First-principles data

An In atom (bonded to 4 O; 3.45 Å from the defect) at interstitial H (charge +1; as a hydroxyl; nearest metals Zn at 2.4 Å, Zn at 2.4 Å, Ga at 2.7 Å, In at 2.9 Å and Zn at 3.4 Å) in reduced-density amorphous InGaZnO$_{4}$ (ρ = 4.75 g cm⁻³) was studied in HSE06 on r2SCAN geometries (remark: such values missed their lab check, which had only other elements; a learned potential made the glass), where its C_Q (e²qQ/h) of ¹¹⁵In equals 165 MHz.